First-principles data

Within r²SCAN on r²SCAN+rVV10 geometries, a freestanding (010) film of orthorhombic TiO2 (brookite, space group Pbca) with a thickness of 5 cation layers (indexed on a 9.2 × 5.4 × 5.1 Å cell, bare) (remark: not checked against measurements) is found to have an E_surf (mean of both faces) of 1.06 J m-2 and a size of the vacuum-level shift from one face to the other of 0.00 eV.

Within PBEsol on r²SCAN+rVV10 geometries, a free-standing (-111) film of 5 cation layers cut from monoclinic (P21/c) Hf0.5Zr0.5O2 (Hf and Zr in alternate planes, with 4 HF taken up on each face per 44 Å² cell) (remark: not checked against measurements) is found to have an E_surf (mean of both faces, relative to the crystal and free HF at 0 K) of -1.01 J m-2, an energy measured from the monoclinic (P21/c) bulk and a reservoir of free HF at 0 K of -277.9 meV per cation and an adsorption energy per HF relative to the bare film (negative if favorable) of -1.468 eV.

Within one-shot HSE06 on r²SCAN+rVV10 orbitals and geometries, an unsupported 8-cation-layer ZrO2 (-101) slab cleaved from the monoclinic P21/c phase (with 1 × (O replaced by 2 F) on each face per 35 Å² cell) (remark: not checked against measurements) is found to have an E_surf (mean of both faces, relative to the crystal and free HF and H2O at 0 K) of 0.14 J m-2, an energy with respect to the bulk monoclinic (P21/c) phase and isolated HF and H2O molecules at 0 K of 37.5 meV per cation, an E(products) − E(reactants) per O replaced by 2 F when the clean slab reacts with HF and liberates H2O of -2.719 eV and an ionisation energy change ΔIE from the bare film (bulk band-edge reference, two-face average) of 1.93 eV.

The (101) face of orthorhombic Ni2Si [Pnma] (outer planes as cut: Si/Ni/Ni/Ni at depths of 0.0/0.3/0.6/0.7 Å, axes: 5.0 × 3.7 × 7.0 Å) was studied in RPBE//rev-vdW-DF2 (remark: not checked against measurements), where its E_surf equals 1.60 J m-2.

a free-standing (111) film of 8 cation layers cut from polar orthorhombic (Pca21) HfO2 (polar axis c, with 1 × (OH⁻ added on the positive face and H⁺ added on the negative face) per 45 Å² cell) was studied in LDA on r²SCAN+rVV10 geometries (remark: not checked against measurements), where its E_surf (mean of both faces, relative to the crystal and free H2O at 0 K) equals 1.17 J m-2, its energy measured from the monoclinic (P21/c) bulk and a reservoir of free H2O at 0 K equals 253.8 meV per cation, its E(parent bulk) − E(monoclinic P21/c bulk) equals 48.6 meV per cation and its reaction energy relative to the bare film per pair of charges added to the surfaces, with uptake of H2O (negative if favorable) equals -3.448 eV.

the 10-cation-layer free-standing (110) slab of NaCl-type MgO (Fm-3m) (2×2 cell, with 3 H2O taken up on each face per 50 Å² cell) was studied in PBEsol on r²SCAN+rVV10 geometries (remark: the same calculation in r2SCAN+rVV10 missed its lab check), where its E_surf (mean of both faces, relative to the crystal and free H2O at 0 K) equals 0.25 J m-2 and its adsorption energy per H2O relative to the bare film (negative if favorable) equals -2.182 eV.

The (110) face of tetragonal TiAl3 [I4/mmm] (outer planes as cut: AlTi/Al2/AlTi/Al2 at depths of 0.0/1.4/2.7/4.1 Å, axes: 3.8 × 3.8 × 8.6 Å) was studied in rev-vdW-DF2 (remark: not checked against measurements), where its E_surf (at mid-range chemical potentials) equals 2.44 J m-2, its E_surf (Al-poor limit) equals 2.34 J m-2 and its E_surf (Al-rich limit) equals 2.54 J m-2.

a free-standing (10-10) film of 6 cation layers cut from wurtzite (P63mc) AlN (2×1 cell, with 2 HF taken up on each face per 31 Å² cell) was studied in r²SCAN on r²SCAN+rVV10 geometries (remark: not checked against measurements), where its E_surf (mean of both faces, relative to the crystal and free HF at 0 K) equals -1.33 J m-2, its E_rel (refs. bulk P63mc WZ and free HF, 0 K) equals -213.9 meV per cation and its adsorption energy per HF relative to the bare film (negative if favorable) equals -3.639 eV.

The (10-11) face of hexagonal Al5W [P6_322] (outer planes as cut: W/Al/Al/Al at depths of 0.0/0.3/0.6/1.0 Å) was studied in r²SCAN+rVV10//rev-vdW-DF2 (remark: not checked against measurements), where its E_surf (at mid-range chemical potentials) equals 2.61 J m-2.

Within LDA on r²SCAN+rVV10 geometries, a free-standing (0001) film of 5 cation layers cut from layered hexagonal (P63/mmc) ZnO (indexed on a 3.4 × 3.4 × 4.4 Å cell, bare) (remark: not checked against measurements) is found to have an E_surf (mean of both faces) of 0.65 J m-2, a ΔE vs. bulk WZ (P63mc) of 288.6 meV per cation, an energy of the crystal that it was cut from relative to the bulk wurtzite (P63mc) phase of 123.7 meV per cation and a size of the vacuum-level shift from one face to the other of 0.00 eV.

The (111) surface of CoSi2 (fluorite structure, unreconstructed, terrace ending in a whole Si-Co-Si layer) was studied in RPBE on rescaled PBEsol geometries (remark: not checked against measurements), where its E_surf equals 1.35 J m-2.

Within r²SCAN+rVV10//rev-vdW-DF2, the (101) face of orthorhombic HfSi [Pnma] (outer planes as cut: Hf/HfSi/Si/Si at depths of 0.0/1.1/1.5/2.3 Å, axes: 6.9 × 3.8 × 5.2 Å) (remark: not checked against measurements) is found to have an E_surf of 2.79 J m-2.

a free-standing (001) film of 16 cation layers cut from rutile (P42/mnm) GeO2 (bare) was studied in one-shot HSE06 on r²SCAN+rVV10 orbitals and geometries (remark: not checked against measurements), where its E_surf (mean of both faces) equals 2.19 J m-2 and its total energy minus that of the bulk rutile (P42/mnm) phase equals 330.9 meV per cation.

The (10-10) face of trigonal Al3Ni2 [P-3m1] (outer planes as cut: Al/AlNi/AlNi/Al at depths of 0.0/1.2/2.3/3.5 Å, axes: 4.0 × 4.0 × 4.9 Å) was studied in rev-vdW-DF2 (remark: not checked against measurements), where its E_surf (at mid-range chemical potentials) equals 1.68 J m-2, its E_surf (Al-poor limit) equals 1.76 J m-2 and its E_surf (Al-rich limit) equals 1.59 J m-2.